## NbSTe (space group Imma)
DFT-r2SCAN results
volumetric mass density: 6.024 g/cm³
mean nearest-neighbour distance: 2.552 Å
length of lattice vector a: 5.950 Å
lattice constant b: 8.032 Å
c-axis lattice parameter: 5.827 Å
mean distance between the niobium site and the 2 closest atoms: 2.381 Å

## Co3Pt (space group Pm-3m, No. 221), -0.8% biaxial strain in the (110) plane
DFT-PBEsol results
volumetric mass density: 13.32 g/cm³
mean nearest-neighbour distance: 2.529 Å
d_min(Pt–first shell): 2.529 Å
longest center-to-vertex distance in the Pt coordination polyhedron: 2.563 Å
strain perpendicular to the (110) plane: 0.561 %

## CoNaCs2C6N6 (space group Fm-3m, No. 225), +2.4% biaxial strain in the (001) plane
DFT-HSE06 results
volumetric mass density: 2.446 g/cm³
mean nearest-neighbour distance: 1.628 Å
d_min(Cs–first shell): 3.913 Å
longest center-to-vertex distance in the Cs coordination polyhedron: 4.056 Å
strain perpendicular to the (001) plane: -0.824 %

## SnZrSe2Te2 (space group P-3m1, No. 164)
r2SCAN+rVV10 results
volumetric mass density: 6.050 g/cm³
mean nearest-neighbour distance: 2.817 Å
length of lattice vector a: 3.901 Å
c-axis lattice parameter: 12.97 Å
mean distance between the tin site and the 6 closest atoms: 2.739 Å